Calculated properties

| Formula | Symmetry | System | Theory | Remark | Result |
|---|---|---|---|---|---|
| CaIr2SiGe | P4/nmm | (100) surface, 8.3 Å film | DFT (LDA) | - | DOS within ~0.2 eV of EF 0.446 states/eV per atom |
| CrTl2AgCl6 (0 1 0) surface | C2/m | 13.8 Å slab | HISS | - | largest atomic spin magnetic moment 2.868 μB |
| ordered PbSe0.5Te0.5 | Pm | - | DFT (r2SCAN) | - | c-axis lattice parameter 10.02 Å |
| GaIn8Si | P1 | - | hybrid DFT (HSE06) | - | ΔEf 0.12 eV atom⁻¹ |
| HgTi (1 1 0) surface | P4/mmm | 12.7 Å slab | PBEsol+DMFT | - | largest paramagnetic-state d-shell local moment at long times 1.203 μB; instantaneous d-shell moment (maximum over sites) 2.028 μB; quasiparticle mass enhancement 1/Z 1.933 |
| Zn7Pd2Zr3 | C2/m | neutral Zr vacancy (20-fold site), 36-site supercell | DFT (r2SCAN) | - | DOS within ~0.4 eV of EF 0.799 states/eV per atom |
| MoNb8 (1 1 0) surface | I4/mmm | 13.8 Å slab | DFT-PBEsol | - | work function 4.60 eV |
| Ag2Zn7 | P-31m | neutral Ag vacancy, 27-atom cell, Zn-rich | BEEF-vdW | doubtful: it includes the strain energy of another functional's geometry | E_form 0.22 eV |
| Ga2InAuLa (1 0 0) surface | Imm2 | 8.7 Å slab | DFT (r2SCAN) | - | work function 4.00 eV |
| V2NbTaN4 | P-6m2 | - | DFT-PBEsol | - | DOS within ~0.4 eV of EF 0.329 states/eV per atom |
| Ga4Pd3IrY2 | P-4m2 | Al at the Ga position (site 2 of 3), 1 of 12 replaced | BLYP | - | DOS within ~0.4 eV of EF 0.565 states/eV per atom |
| Nb6TeSe | Pm-3 | - | mBEEF | - | DOS within ~0.4 eV of EF 0.517 states/eV per atom; mixing energy relative to Nb3Te and Nb3Se in the Pm-3n structure 17.78 meV/atom |
| Nb2Cu | I4/mcm | - | hybrid DFT (HSE06) | doubtful: it includes the strain energy of another functional's geometry | ΔEf 0.16 eV atom⁻¹ |
| Cd3Mg2Se2Te3 (1 0 0) surface | I-4m2 | 6.7 Å slab | DFT-PBEsol | - | electron affinity 3.90 eV |
| ZrRu2Sn | Fm-3m | neutral Ru-on-Sn antisite, 32-atom cell | hybrid DFT (HSE06) | doubtful: the average over energy may be far from the value at the Fermi level itself, and can even change the other way | DOS within ~0.4 eV of EF 0.041 states/eV per atom |
| NiMg7O8 | P4/mmm | Cu at the Mg position (site 3 of 4), 1 of 28 replaced | DFT (r2SCAN) | doubtful | lattice parameter a 4.210 Å; c-axis lattice parameter 8.361 Å; average bond length at the dopant site (6 nearest neighbors) 2.125 Å; change in average atomic volume -0.006 % |